DFT results

Q: What does PET-OMat-S (machine-learned potential) give for Ag1 Co1 Rh6 (P4/mmm) (remark: not the ground state)?
A: The elastic Debye temperature is 387.2 K.

Task: estimate the MACE-MPA-0 (machine-learned potential) result for Fe1 Mo1 V6 (Pm-3).
Answer: elastic Debye temperature 376.2 K

Q: What does DFT (r2SCAN) give for Sr2CdH6 (P-3m1)?
A: The elastic Debye temperature is 397.6 K.

Q: What does DFT (r2SCAN) give for ordered Mg0.75Zn0.25Se0.5Te0.5 (Pmm2)?
A: The elastic Debye temperature is 227.8 K.

Q: What does DFT (PBEsol) give for NbPd2Au (R-3m)?
A: The elastic Debye temperature is 263.1 K.

Q: What does DFT (PBEsol) give for UCd2P2O10 (C2/m)?
A: The elastic Debye temperature is 356.2 K.

Task: estimate the DFT (PBEsol) result for Ca2 Cd1 O3 (Immm) (on the lattice of Ca2MgO3).
Answer: elastic Debye temperature 554.5 K

Task: estimate the DFT (PBEsol) result for MgIn2 (I4/mmm).
Answer: elastic Debye temperature 141.9 K

Q: What does BEEF-vdW give for Se1 Te1 Tl1 Y1 (P-6m2)?
A: The elastic Debye temperature is 176.9 K.

Task: estimate the DFT (PBEsol) result for As6 Ba3 Hf1 Zr2 (C2/m).
Answer: elastic Debye temperature 274.1 K

Task: estimate the DFT (PBEsol) result for NbZn2Ge (P4/mmm).
Answer: elastic Debye temperature 335.8 K

Task: estimate the DFT (PBEsol) result for VMnIrNi (Pmmm) (remark: doubtful).
Answer: elastic Debye temperature 500.1 K

Task: estimate the DFT (PBEsol) result for Co1 Ni1 Sn2 (P2_1/m).
Answer: elastic Debye temperature 231.2 K

Q: What does DFT (PBEsol) give for Li3 Np1 O4 (Fmmm)?
A: The elastic Debye temperature is 445.2 K.

Task: estimate the DFT (PBEsol) result for ordered Sn0.5Ge0.5O2 (Cmmm).
Answer: elastic Debye temperature 602.0 K

Q: What does DFT (r2SCAN) give for Ba1 H3 In3 Ra2 Si3 (R3)?
A: The elastic Debye temperature is 270.7 K.

Task: estimate the DFT-LDA result for Zn2STe (I-42d).
Answer: elastic Debye temperature 267.6 K

Task: estimate the DFT (r2SCAN) result for MgGa2GeN4 (Pmm2) (on the lattice of MgGa2SnN4).
Answer: elastic Debye temperature 611.6 K

Task: estimate the DFT (PBEsol) result for Al1 La1 Pd1 (Pnma).
Answer: elastic Debye temperature 235.2 K

Q: What does HSE12 give for Sn2 Sr1 Te3 (P-3m1)?
A: The elastic Debye temperature is 215.1 K.

Q: What does DFT (PBEsol) give for SrMg2NiF8 (P2/m)?
A: The elastic Debye temperature is 429.8 K.

Task: estimate the DFT (r2SCAN) result for As2 Bi1 La4 Te1 (P2/m).
Answer: elastic Debye temperature 241.6 K

Task: estimate the PET-MAD-S 1.6 (machine-learned potential) result for Bi1 Th1 (P6_3/mmc).
Answer: elastic Debye temperature 161.2 K

Task: estimate the DFT (PBEsol) result for Ge1 Lu1 Si1 (Cmcm) (on the lattice of YGeSi).
Answer: elastic Debye temperature 306.7 K

Q: What does PET-OMat-S (machine-learned potential) give for ordered In0.4Ga0.6P (Cm)?
A: The elastic Debye temperature is 354.8 K.

Task: estimate the DFT (r2SCAN) result for Ba2 Bi1 Br1 (R-3m).
Answer: elastic Debye temperature 142.8 K

Q: What does DFT (r2SCAN) give for Ta2ZnC (R-3m)?
A: The elastic Debye temperature is 384.3 K.

Q: What does PET-MAD-S 1.6 (machine-learned potential) give for Ag2 Al9 Cu4 (C2/m)?
A: The elastic Debye temperature is 364.3 K.

Task: estimate the DFT (r2SCAN) result for Ag1 S2 Sc1 (P3m1).
Answer: elastic Debye temperature 266.9 K

Task: estimate the BEEF-vdW result for Al4 Cu2 Rh1 (Cmmm).
Answer: elastic Debye temperature 505.0 K

Q: What does DFT (PBEsol) give for ordered Mg0.2Zn0.8S0.6Se0.4 (I-4m2)?
A: The elastic Debye temperature is 304.1 K.

Q: What does PET-OMat-S (machine-learned potential) give for Al1 As3 Ga2 (C222)?
A: The elastic Debye temperature is 337.7 K.